Computed values

Q: What does PET-MAD-S 1.6 (machine-learned potential) give for gamma-TiAl (space group P4/mmm) (-3% uniaxial strain along [001])?
A: The minimum optical phonon frequency ω_min at the Γ point (imaginary modes negative) is 296.4 cm^-1.

Q: What does DFT-HSE06 give for Y2CuGa (space group Fm-3m)?
A: The density of states N(E) averaged over approximately E_F ± 0.2 eV is 0.496 states/eV per atom, the mean carrier speed at the Fermi energy is 3.762 10⁵ m/s, the modulus of rigidity (Hill average) is 42.36 GPa, the aggregate Young's modulus Y (VRH) is 105.7 GPa, the elastic stiffness coefficient c11 is 118.2 GPa and the elastic stiffness coefficient c12 is 45.44 GPa.

Q: What does DFT (LDA) give for Zr4TeSe7 (space group P3m1)?
A: The density of states N(E) averaged over approximately E_F ± 0.4 eV is 0.171 states/eV per atom.

Task: estimate the PET-OMat-S (machine-learned potential) result for Ag1 Ni2 Ru1 (space group #166).
Answer: minimum optical phonon frequency ω_min at the Γ point (imaginary modes negative) 68.77 cm^-1

Task: estimate the DFT-r2SCAN result for Ba1 O3 Zr1 (space group #167) (remark: doubtful).
Answer: highest zone-center phonon frequency of the computed cell 800.5 cm^-1

Task: estimate the DFT-HSE06 result for Ge1 Mg4 S2 Se3 (space group #8).
Answer: calculated E_g^dir 1.726 eV

Task: estimate the MVS result for As4 Ca1 Mg5 (space group #164).
Answer: calculated E_g^dir 2.738 eV

Task: estimate the DFT-PBEsol result for Au1 Cu1 Ru1 V1 (space group #47).
Answer: longitudinal acoustic velocity (polycrystalline average) 5.115 km/s, polycrystalline shear wave velocity 2.553 km/s and Debye temperature Θ_D from the average sound velocity 357.2 K

Q: What does PBEsol+D3 give for ordered HgS0.2Te0.8 (space group #44) (remark: doubtful: it includes the strain energy of another functional's geometry)?
A: The heat of formation is -0.10 eV per atom.

Q: What does r2SCAN+D3(BJ) give for P1 Se4 Y1 (space group #2)?
A: The electron band mass is 0.68 m_0.

Q: What does DFT-r2SCAN give for ordered Sn0.5Ge0.5Se2 (space group #5) (uniaxial strain ε = -3% along [100])?
A: The calculated E_g^dir is 1.813 eV.

Task: estimate the DFT-r2SCAN result for ordered Mg0.2Cd0.4Zn0.4S (space group #44) (remark: without LO-TO splitting).
Answer: maximum zone-center phonon frequency (no LO-TO splitting) 390 cm^-1